formula & space group & system & method & remark & result \\
\hline
Si(111), with one H on each top Si atom & - & etch step (*Si)3Si(CH3) + HF(g) → (*Si)2SiF(CH3) + *SiH (HF breaking the Si-Si back bond), 1.15 nm² cell & transition-state theory on HSE06-D3(BJ)//r²SCAN+rVV10 with a ωB97M-V cluster correction & r2SCAN+rVV10 missed its lab check on barriers; a lower path may exist & log10 of the rate of crossing the barrier in s⁻¹ (from the gas at 1 Torr, per free site, 25 °C) -30.6; log10 of the rate of crossing the barrier in s⁻¹ (from the gas at 1 Torr, per free site, 250 °C) -16.2; log10 of the rate of crossing the barrier in s⁻¹ (from the gas at 1 Torr, per free site, 600 °C) -8.4; log10 of the rate constant of crossing the barrier in s⁻¹ (from the adsorbed state, 25 °C) -23.9 \\
baddeleyite (ZrO2) & - & Cu_Zr, spin magnetic moments of 0 and 1 μB in charge states -1 and -2, respectively & HSE06 hybrid DFT & the spin is unsure; such energies were too low in their lab check & vertical emission energy if radiative (electron capture at charge -1) 2.73 eV; vertical photoionization energy (electron release from charge -2) 4.97 eV \\
TaAl3 & I4/mmm & D022 structure, in tension along [100], other stresses relaxed & r2SCAN meta-GGA & - & distance between the Ta-Al neighbours that the load stretches most (at 12.5% tensile strain) 3.033 Å \\
NbAl3 & No. 139 & vacancy-mediated migration of indium, at an Al lattice site with a paired Al vacancy, rich limits bounded by the pure elements or by spontaneously forming vacancies, no competing compounds included & RPBE on r²SCAN geometries & the same calculation in r2SCAN missed its lab check; diffusion in real samples may be far faster & activation energy of diffusion with equilibrium vacancies (Nb-rich) 2.22 eV; activation energy of diffusion with equilibrium vacancies (Al-rich) 2.78 eV \\
MgO & No. 225 & tensile axis ∥ [100], all other σij = 0 & r2SCAN meta-GGA & past the first instability in r2SCAN & transverse strain (perpendicular to the load and to [010], at 10% tensile strain) -1.9 % \\
amorphous SiOₓ with x = 1.5 (modelled as Si44O66) & - & reaction Si-O + NH3 → Si-NH2 + H-O of one molecule with one Si-O bond, at one 1.63 Å bond picked for a low product, with the attacked Si bonded to 4 O, and the leaving O to 2 Si at an angle of 153° to the bond & PBE0-D3(BJ) on r²SCAN+rVV10 geometries & the same calculation in r2SCAN+rVV10 missed its lab check on reaction energies; the glass is a bond-switching model & reaction energy (from the free gas and the empty glass, negative if favourable) 0.02 eV \\
amorphous oxide of In and Zn in the atomic ratio 1:5 & - & O atom (neighbours Zn at 1.96 Å (which has 4 O), Zn at 1.98 Å (4 O), Zn at 2.13 Å (4 O), In at 2.17 Å (5 O); 2.84 Å from the defect) at an O vacancy (charge 0; the missing O was bonded to 4 Zn; nearest metals Zn at 1.7 Å, Zn at 1.9 Å, Zn at 2.1 Å, Zn at 2.8 Å and Zn at 2.9 Å), 1 eV smearing, energy calibration from the experimental ZnO peak position & r²SCAN with a full core hole & such values missed their lab check; a learned potential made the glass; it may ionize in a larger cell & peak energy of the O K-edge absorption (5th of 5 peaks) 547.2 eV \\
galena (PbS) & No. 225 & Sb_S & r²SCAN+rVV10 & - & distance from the Sb atom to its nearest neighbour, Pb (charge -1) 2.99 Å; displacement of the Sb atom from the lattice site (charge -1) 0.02 Å \\
ordered Hf0.5Zr0.5O2 & No. 7 & Ge_Hf, spin magnetic moments of 1 and 0 μB in charge states +1 and 0, respectively & r2SCAN meta-GGA & such values missed their lab check & effective phonon energy (charge +1, along the +1/0 configuration coordinate) 24 meV; relaxation energy (charge 0, from the geometry of charge +1) 1.20 eV; Huang Rhys factor (charge 0, from the geometry of charge +1) 32; effective phonon energy (charge 0, along the +1/0 configuration coordinate) 32 meV; emission width at 0 K (electron capture at charge +1) 0.56 eV \\
α-quartz GeO2 & - & P_Ge–Al_Ge pair, charge 0, C1 symmetry, local vibrational mode: the 3rd highest of 12, mainly a stretch of O-P & r2SCAN meta-GGA & its lab check passed, but had no case like this & isotope shift of the harmonic wavenumber (¹⁸O in place of ¹⁶O at an O 1.55 Å from the defect's P) -37.6 cm-1 \\
non-crystalline In–Ga–Zn oxide with [In]:[Ga]:[Zn] = 4:1:1 & - & O atom (bonded to 1 In, 1 Ga and 1 Zn; 2.86 Å from the defect) at interstitial H (charge -1; as H on metal; nearest metals Ga at 1.6 Å, Zn at 1.8 Å, In at 2.5 Å, Zn at 2.7 Å and Ga at 3.1 Å) & HSE06 on r²SCAN geometries & such values missed their lab check; a learned potential made the glass; usually not the lowest form at this charge; includes a lasting rearrangement of the glass & quadrupole coupling C_Q of ¹⁷O 4.12 MHz \\
Rh & No. 225 & decohesion at a (111) layer of tin atoms substituting for rhodium, tin sheet concentration 4.0/nm², equivalent to 1 in every 4 primitive planar cells, neutral supercell, split at an interlayer distance of 2.19 Å & PBEsol on rescaled r²SCAN geometries & not checked against measurements & change in the rigid work of separation per Sn atom (from the pure crystal's) -1.08 eV; peak traction (in rigid separation, estimated at r2SCAN's peak opening) 32.6 GPa; relative change in the peak traction (from the pure crystal's, estimated at r2SCAN's peak opening) -13.9 % \\
GaN(10-10) surface with each top-layer Ga capped by one NH2 and each top-layer N by one H & - & band of the N-H stretch of weakly hydrogen-bonded NH bonded to three Ga (one mode per cell) at the reacting site after the step N-H* + HfCl4 → N-HfCl3* + HCl, computational cell 1.0 nm² in area & DFT (PBEsol) & the product may have lower forms & harmonic wavenumber 3228 cm-1 \\
luzonite-type Ga0.75Al0.25As & - & Hf_Ga, chemically ordered alloy & HSE06 hybrid DFT & spin-orbit coupling matters here, and is left out; less sure for a partly filled d or f shell; this method missed its lab check & transition level above valence band (+1/0) 1.35 eV; transition level below conduction band (+1/0) 0.32 eV \\
amorphous In-Zn oxide (In:Zn = 1:2) & - & O atom (bonded to 2 In and 2 Zn at 1.96 to 2.21 Å), defect-free, quenched sample 3 & r2SCAN meta-GGA & such values missed their lab check; a learned potential made the glass & quadrupole coupling C_Q of ¹⁷O 2.11 MHz; field-gradient asymmetry η 0.48 \\
CHOH adspecies on the Al termination of NiAl(100) & - & - & rev-vdW-DF2 & - & shortest bond from adsorbate C to surface Al 2.00 Å; shortest bond from adsorbate O to surface Al 1.98 Å; C-H bond length within the adsorbate 1.10 Å; C-O bond length within the adsorbate 1.55 Å; O-H bond length within the adsorbate 0.98 Å \\